At the r²SCAN+rVV10 level, the reaction CoCp2 → C10H9Co* + H* (by C-H scission; CoCp2 = bis(cyclopentadienyl)cobalt) on bare Cu(111) (0.88 nm² cell) shows a Bader charge of the reacting Cu atom at the transition state of 0.16 e, a Bader charge of the reacting C atom at the transition state of -0.22 e and a Bader charge of the reacting H atom at the transition state of -0.07 e.